According to PET-MAD (a learned potential), Si hopping along Si³⁺-O-Si⁴⁺ at a Si(001)/SiO2 interface, model B (across 1: Si-O-Si 123°) at -0.1% strain has an E_form vs. the atom in crystalline Si of 3.89 eV and an E_final − E_initial for the jump of -0.0258 eV.
At the PET-MAD (a learned potential) level, P hopping along O-Si⁴⁺-O at a Si(110)/SiO2 interface, model C (around 28: Si-O-Si 142° and 130°) at -2.0% strain shows an E_form vs. the atom in crystalline Si of 5.59 eV and an E_final − E_initial for the jump of -1.26 eV.